At the LDA level, Cu2TiSe2Te (Imm2) (+3% (001) biaxial strain, out-of-plane dimension fixed) shows a hole mass (harmonic mean over directions) of 0.618 m_e.
At the r2SCAN level, Mo3Mn2 (P4/mmm) (remark: doubtful) shows a computed band gap of 0.00 eV.
At the r2SCAN level, ordered Cs0.5Na0.5Br (P4/nmm) (-1.5% (001) biaxial strain) shows a hole mass (harmonic mean over directions) of 1.252 m_e, an energy relative to the unstrained cell of 2.443 meV/atom and a mean in-plane stress, positive in tension of -0.535 GPa.
According to HSE06, VCrGaC (P-3m1) has a computed band gap of 0.00 eV.
According to r2SCAN, TiPtGe2 (Pmc21) (ε = +3% along [010], all other strain components zero) has a density of states within about 0.2 eV of the Fermi level of 0.537 states/eV per atom.
At the LDA level, Sr3Cd2P4 (C2/m) (remark: doubtful: it includes the strain energy of another functional's geometry) shows an energy of formation of -0.85 eV/atom.
At the HSEsol level, Ti2Au4Cd3 (P-3m1) shows a computed band gap of 0.00 eV.
According to r2SCAN, ordered NbSn1.5Ge0.5 (Fdd2) has a lattice constant a of 5.665 Å, a lattice constant b of 18.44 Å, a lattice constant c of 9.843 Å, a density of 7.942 g/cm³, a mean distance to the nearest neighbour of 2.817 Å and a shortest distance from Ge to its first shell of neighbours of 2.735 Å.
According to vdW-DF-cx, HfAgZn2 (Fm-3m) has a computed band gap of 0.00 eV.
According to r2SCAN, Cu2ZnSi2 (C2/m) has a lattice constant a of 5.146 Å, a lattice constant b of 6.396 Å, a lattice constant c of 4.574 Å, a density of 5.668 g/cm³, a mean distance to the nearest neighbour of 2.395 Å and a β of the conventional cell of 104.6 °.
According to r²SCAN+D3(BJ), TaTi2Se4Te2 (P3m1) (-1% (0001) biaxial strain) has an energy relative to the unstrained cell of 2.719 meV/atom and a mean in-plane stress, positive in tension of -1.594 GPa.
According to PET-OMat-S (machine-learned potential), HfZr4Zn (P4/mmm) (+0.75% (100) biaxial strain) has a volume of 21.8 Å³/atom.